formula & symmetry & case & theory & remark & result \\
\hline
antipolar orthorhombic (Pbca) ZrO2 with La on 12.5% of the cation sites and compensating vacancies on 3.12% of the O sites, with the dopants filling adjacent cation planes in turn, normal to the polar phase's a axis & - & Zr28La4O62 supercell, zero stress & PBEsol & not checked against measurements; a more distorted form of the stress-free polar phase is lower & total energy relative to the ferroelectric orthorhombic phase (Pca21) -13.6 meV per formula unit \\
hexagonal wurtzite Al0.75Sc0.25N with a cation-site Ca fraction of 2.08% and an anion-site O fraction of 2.08% & - & fully relaxed, single Al35Sc12CaN47O SQS & r2SCAN+rVV10 & - & mean Bader charge on Al atoms 2.49 e; mean Bader charge on Sc atoms 1.89 e; mean Bader charge on Ca atoms 1.44 e; mean Bader charge on N atoms -2.34 e; mean Bader charge on O atoms -1.54 e \\
atomic chlorine on fluorine-terminated silicon (111) with one fluorine per top-layer silicon atom & - & coverage of 0.87 × 10¹⁴ cm⁻² & r2SCAN+rVV10 & not checked against measurements; an idealized termination; a bond of the surface opens & adsorption energy, negative when adsorption is favourable -1.73 eV; adsorption energy relative to ½ Cl2 -0.42 eV \\
wurtzite GaN with Yb on 8.33% of the cation sites & - & stress-free, one quasi-random Ga44Yb4N48 cell, uniform polarization reversal through the layered hexagonal structure & HSE06 on r2SCAN+rVV10 geometries & 4f levels left out & calculated band gap (at the transition state) 2.60 eV \\
ruthenium interstitial in amorphous LaAlO3 & - & q = +2 e, averaged over the simulation cells & r2SCAN & a learned potential made the glass & q_Bader(Ru) at the migration saddle 1.00 e; total spin magnetic moment at the top of the migration barrier 2 Bohr magnetons; NN distance of Ru (migration transition state, TS) 1.97 Å; deformation energy of the glass at the diffusion transition state 5.38 eV \\
atomic F adsorbed on clean Ag(111) & - & coverage of 0.87 × 10¹⁴ cm⁻² & vdW-DF2 & the same calculation in r2SCAN+rVV10 missed its lab check & adsorption energy, negative when adsorption is favourable -3.72 eV; adsorption energy relative to ½ F2 -2.81 eV \\
Ir & Fm-3m & (3 -1 1)-oriented surface, non-reconstructed, misoriented from the (100) plane & RPBE on rescaled PBEsol geometries & not checked against measurements & electron work function 5.12 eV \\
rearranged form of amorphous SiO2 with F & - & one impact of a neutral 15 eV Ar atom, normal impact, in-plane distance from the aim point 0.56 Å for F (depth 1.4 Å) and 0.92 Å for Si (depth 2.3 Å), sample at 0 K, depths referenced to the topmost host atom, negative outward & r2SCAN molecular dynamics & one trajectory, not a mean; a learned potential made the glass & instantaneous depth of the bombarding particle 72.4 fs into the trajectory 1.03 Å; instantaneous depth of the bombarding particle 98.1 fs into the trajectory 1.11 Å; instantaneous depth of the bombarding particle 218.1 fs into the trajectory 0.27 Å; instantaneous depth of the bombarding particle 344.1 fs into the trajectory -0.95 Å; instantaneous depth of the bombarding particle 470.1 fs into the trajectory -2.21 Å; instantaneous depth of the bombarding particle 596.1 fs into the trajectory -3.60 Å \\
gaseous Co(allyl)(CO) & - & name: (allyl)(carbonyl)cobalt & ωB97M-V without VV10//ωB97X-D3(BJ) & - & μ 0.43 D \\
monoclinic ZrO2 & P21/c & La substitutional on Zr (La_Zr), growth conditions chosen to minimise the dopant's formation energy, chemical potentials of -8 eV (La) and -9.04 eV (Zr) referenced to the elements & r2SCAN with HSE06 band edges & not checked against measurements & formation energy (charge +1, Fermi level at VBM) 2.09 eV; formation energy (charge -1, Fermi level at VBM) 3.80 eV; defect formation enthalpy with the Fermi energy at midgap 1.20 eV \\
a single Rh adatom on Cu(111) & - & - & r2SCAN+rVV10 & this method missed its lab check on metal adatoms; functionals disagree on its spin & ΔE_ads from the free atom (negative = exothermic) -3.467 eV \\
dissociation of adsorbed SiCl2I into SiClI* and Cl* on Si-terminated NiSi2(111) & - & - & optB88-vdW//rev-vdW-DF2 & the same calculation in rev-vdW-DF2 missed its lab check & activation energy from the adsorbed reactant 0.88 eV \\
two-atom system of uncharged He and Sb in free space & - & lowest-energy state found, ratio of the interatomic potential to the unscreened nuclear repulsion & scalar-relativistic r2SCAN & not checked against measurements & interatomic screening function at 1.4 Å separation 0.00491; interatomic screening function at 1.5 Å separation 0.00395; interatomic screening function at 1.6 Å separation 0.00334; interatomic screening function at 1.8 Å separation 0.00272; interatomic screening function at 2 Å separation 0.00194; interatomic screening function at 2.2 Å separation 0.00124 \\
gas-phase reaction Ca(allyl)2 → Ca(allyl) + allyl & - & - & a collision-limit estimate on PBE0-D3(BJ) & not checked against measurements & log10 of the upper limit to the high-pressure-limit rate constant (s⁻¹) at 200 °C -7.7; log10 of the upper limit to the high-pressure-limit rate constant (s⁻¹) at 300 °C -3.0; log10 of the upper limit to the high-pressure-limit rate constant (s⁻¹) at 400 °C 0.2 \\
Ru(0001) fully covered with fcc-site H & - & N atom (in NH3; bonded to 3 H, and to Ru of the surface) of reacted NH2 (turned into NH3 (with H from the slab, on Ru)), coverage 0.99 × 10¹⁴ cm⁻² & r2SCAN ΔSCF on r2SCAN+rVV10 geometries & not checked against measurements; other products may be lower & shift in N 1s core ionisation energy (binding energy plus adsorbate-free surface work function) relative to nitrogen attached to 3 H in NH3 gas -0.54 eV; initial-state component of the N 1s XPS chemical shift with respect to N coordinated by 3 H in gaseous NH3, after addition of the adsorbate-free substrate's work function 2.93 eV; core-hole screening part of ΔE_B(N 1s) relative to N coordinated by 3 H in NH3(g), with the adsorbate-free work function Φ added -3.47 eV \\
amorphous gallium zinc oxide with an atomic Ga:Zn ratio of 5:1 & - & O atom (neighbours Ga at 1.87 Å (which has 4 O), Ga at 1.91 Å (4 O), Ga at 1.93 Å (4 O); 1.81 Å from the defect) at an O vacancy (charge +2; the missing O was bonded to 2 Ga and 2 Zn; nearest metals Ga at 2.2 Å, Ga at 2.4 Å, Zn at 2.5 Å, Zn at 2.7 Å and Ga at 3.0 Å) & LAK ΔSCF on r2SCAN geometries & not checked against measurements; a learned potential made the glass; includes a lasting rearrangement of the glass; without the cell's charged background, about 0.2 eV higher per unit of positive charge & O 1s core-level shift (CLS) from the mean O binding energy in the pristine film 1.68 eV \\